Computed values

Al2As3GaInSb (Pm), at 3 GPa by DFT-PBEsol -> longest distance from Al to its first shell of neighbours 2.563 Å, change in volume -4.347 %
Al5BN3P3 (Cm), at 12 GPa by DFT-PBEsol -> longest distance from Al to its first shell of neighbours 2.395 Å, change in volume -13.52 %
YGaAl2N4 (C2/m), +0.5% uniaxial strain along [100] by DFT-r2SCAN -> longest distance from Al to its first shell of neighbours 2.238 Å, mean transverse strain -0.109 %
Al2HfO6Sr (Imm2), +3% biaxial strain in the (100) plane by DFT-PBE -> longest distance from Al to its first shell of neighbours 2.186 Å, strain normal to the (100) plane -1.618 %
GaAlAs2 (Cm), +1.6% uniaxial strain along [100] by DFT-PBEsol -> longest distance from Al to its first shell of neighbours 2.480 Å, mean transverse strain -0.341 %
AlGaIn6N8 (Pm), -1.5% biaxial strain in the (001) plane by DFT-PBE -> longest distance from Al to its first shell of neighbours 2.027 Å, strain normal to the (001) plane 0.969 %
Al4As5Ga (Imm2), +0.5% uniaxial strain along [001] by DFT (LDA) -> longest distance from Al to its first shell of neighbours 2.446 Å, mean transverse strain -0.166 %
scandium orthoaluminate perovskite, +1.2% biaxial strain in the (001) plane by DFT-PBE -> longest distance from Al to its first shell of neighbours 1.960 Å, strain normal to the (001) plane -0.794 %
Al4Cu3Ni (Pmmm), +1.2% uniaxial strain along [100] by DFT-PBEsol -> longest distance from Al to its first shell of neighbours 2.983 Å, mean transverse strain -0.473 %
AlGaO6Sc2 (Cm), +1.5% uniaxial strain along [100] by DFT-PBEsol -> longest distance from Al to its first shell of neighbours 2.017 Å, mean transverse strain -0.420 %
AlCu2InO4 (P2/m), +0.75% uniaxial strain along [010] by DFT-PBEsol -> longest distance from Al to its first shell of neighbours 1.987 Å, mean transverse strain -0.159 %
Al4B3P7 (Cm), -0.5% biaxial strain in the (001) plane by DFT-PBE -> longest distance from Al to its first shell of neighbours 2.405 Å, strain normal to the (001) plane 0.243 %
In4AlN5 (C2/m), -1% biaxial strain in the (001) plane by DFT-PBEsol -> longest distance from Al to its first shell of neighbours 2.159 Å, strain normal to the (001) plane 0.789 %
Al2LaO6Sc (Imm2), +1.5% uniaxial strain along [001] by DFT-r2SCAN -> longest distance from Al to its first shell of neighbours 1.959 Å, mean transverse strain -0.383 %
Al3La2O9Y (Cmmm), +2% biaxial strain in the (001) plane by DFT-PBE -> longest distance from Al to its first shell of neighbours 1.947 Å, strain normal to the (001) plane -1.388 %
AlGa5N6 (Cm), +1.5% biaxial strain in the (001) plane by DFT-PBE -> longest distance from Al to its first shell of neighbours 1.940 Å, strain normal to the (001) plane -1.044 %
In2GaAlSb4 (Cm), +1.5% biaxial strain in the (001) plane by DFT-PBE -> longest distance from Al to its first shell of neighbours 2.747 Å, strain normal to the (001) plane -1.216 %
Al2NiTi (Pmc21), +3% biaxial strain in the (100) plane by DFT-PBEsol -> longest distance from Al to its first shell of neighbours 3.033 Å, strain normal to the (100) plane -2.156 %
Al4P3As (Amm2) by DFT-PBE -> longest distance from Al to its first shell of neighbours 2.454 Å
Al3Zn2 (C2/m), -1% biaxial strain in the (100) plane by DFT-PBEsol -> longest distance from Al to its first shell of neighbours 2.836 Å, strain normal to the (100) plane 1.168 %
Al2GaIn2P5 (Cm), -1% biaxial strain in the (001) plane by DFT-PBE -> longest distance from Al to its first shell of neighbours 2.406 Å, strain normal to the (001) plane 0.785 %
AgAl8CuNi2Pt4 (Imm2), +1% biaxial strain in the (001) plane by DFT-PBE -> longest distance from Al to its first shell of neighbours 3.271 Å, strain normal to the (001) plane -1.556 %
AlAsBiGa (I212121), +1% biaxial strain in the (001) plane by DFT-r2SCAN -> longest distance from Al to its first shell of neighbours 2.737 Å, strain normal to the (001) plane -0.951 %
aluminium oxide (Pna21), +1.2% biaxial strain in the (010) plane by DFT-r2SCAN -> longest distance from Al to its first shell of neighbours 2.258 Å, strain normal to the (010) plane -0.917 %
AlB7P8 (Imm2), at 1.5 GPa by PBE+D3(BJ) -> longest distance from Al to its first shell of neighbours 2.063 Å, change in volume -4.463 %
AgAlCu (C2/m), +1.5% biaxial strain in the (001) plane by DFT-r2SCAN -> longest distance from Al to its first shell of neighbours 3.014 Å, strain normal to the (001) plane -2.560 %
β-AlGaO3 (C2/m), -1.2% biaxial strain in the (010) plane by DFT-PBE -> longest distance from Al to its first shell of neighbours 2.026 Å, strain normal to the (010) plane 0.611 %
Al2AsGa2N3 (Pm), -2% uniaxial strain along [100] by DFT-PBEsol -> longest distance from Al to its first shell of neighbours 2.022 Å, mean transverse strain 0.472 %
AlAsIn2Sb2 (F222), +1.5% biaxial strain in the (001) plane by DFT-PBEsol -> longest distance from Al to its first shell of neighbours 3.125 Å, strain normal to the (001) plane -0.994 %
Ga3AlAs2Bi2 (Pm), +2% biaxial strain in the (001) plane by DFT-PBE -> longest distance from Al to its first shell of neighbours 2.788 Å, strain normal to the (001) plane -1.047 %
AlGeInLa2Si (Imm2), -0.75% uniaxial strain along [100] by DFT-PBEsol -> longest distance from Al to its first shell of neighbours 2.441 Å, mean transverse strain 0.239 %
Al3GaO12Zn6 (Cm), +2% biaxial strain in the (001) plane by DFT-r2SCAN -> longest distance from Al to its first shell of neighbours 2.062 Å, strain normal to the (001) plane -2.175 %